Computed values

| compound | space group | system | theory | remark | result |
|---|---|---|---|---|---|
| amorphous indium zinc oxide with an atomic In:Zn ratio of 5:1 | - | In atom (with a share of the trapped electrons; neighbours O at 2.08, 2.08 and 2.15 Å; nearest metal In at 2.97 Å; 2.36 Å from the defect) at an O vacancy holding one H (charge -1; as H on metal; the missing O was bonded to 4 In; nearest metals In at 1.7 Å, In at 2.4 Å, In at 2.4 Å, In at 2.8 Å and Zn at 3.4 Å) | HSE06 ΔSCF on r2SCAN geometries | not checked against measurements; a learned potential made the glass; metals trap two of the electrons, and in HSE06 such forms are almost never as stable as charge +1; without the cell's charged background, about 0.2 eV higher per unit of positive charge | ΔBE(In 3d) relative to the In mean in the defect-free film -0.29 eV |
| uncovered (111) face of iridium | - | band of the skeletal bend at CH bonded to two C and Co (mixed with the antisymmetric Co-C stretch of CH bonded to two C and Co; the lower in wavenumber of 2 such; 2 modes per cell) at the reacting site after the step CoCp(CO)2 → Co(C5H5)(CO)* + CO*, lateral cell size 1.0 nm² | GGA-PBEsol | such values missed their lab check in r2SCAN+rVV10; the product may have lower forms | ω_harm (intensity-weighted mean) 568 cm⁻¹ |
| beta-trisilicon tetranitride | P63/m | germanium–hafnium defect pair (Ge_Si–Hf_Si), spin state with total moment 1 μB for defect charge -1 and 0 μB for defect charge -2, metastable form of the defect at charge -2 | DD-r2SCAN | one charge is never the lowest (negative U); such values missed their lab check | vertical photoionization energy for electron emission from charge state -2 2.86 eV; vertical optical emission energy, defect to valence band, charge -2 before capture 4.09 eV |
| cubic scandium sesquioxide | - | aluminum–fluorine defect pair (Al_Sc–F_O), charge 0, C1 symmetry, atom: the defect's Al, with 5 O and 1 F as neighbours | PBEsol at r2SCAN's lattice | - | Einstein wavenumber ν̃_E in the stiffest direction with the remaining atoms held fixed 412 cm⁻¹ |